- InSbSe, free-standing 2D crystal: HSEsol (remark: doubtful) ionization energy 5.7 eV